Computed values

With RPBE//rev-vdW-DF2, we obtain for *MoOCl4 → *MoOCl3 + *Cl on Mo(110) predosed with chlorine to 8.0 atoms nm⁻² (1.12 nm² cell) (remark: the layer rearranges into a higher form than its reference, and a lower one may exist; an adsorbed state may be short-lived; only an estimate, as no saddle converged; the reactant is unbound in this method, so this means little; the top lies below the separated reactants or products) an activation barrier from the adsorbed reactant of -0.92 eV.

Calculations on MeCp adsorbed on Pt(111) with rev-vdW-DF2 yield a shortest bond from adsorbate C to surface Pt of 2.10 Å and a longest C-C bond length within the adsorbate of 1.50 Å.

With transition-state theory on optB88-vdW//r2SCAN+rVV10, we obtain for AlCl3 adsorbed on clean Ru(0001) (1.01 nm² cell) (remark: not checked against measurements) a Arrhenius activation energy of molecular desorption (250 °C) of 2.15 eV, a log10 of the rate constant of molecular desorption in s⁻¹ (150 °C) of -9.2, a log10 of the rate constant of molecular desorption in s⁻¹ (250 °C) of -4.3, a log10 of the rate constant of molecular desorption in s⁻¹ (350 °C) of -0.9 and a log10 of the rate constant of molecular desorption in s⁻¹ (450 °C) of 1.4.

With ωB97X-D3(BJ), we obtain for gaseous MoCl4Br⁻ (triplet, anion of: bromotetrachloromolybdenum) a shortest Mo-Cl distance (center to ligand) of 2.261 Å, a longest Mo-Cl distance (center to ligand) of 2.376 Å, a Mo-Br distance of 2.531 Å, a smallest Br-Mo-Cl angle of 90 degrees, a largest Br-Mo-Cl angle of 180 degrees and a smallest Cl-Mo-Cl angle of 90 degrees.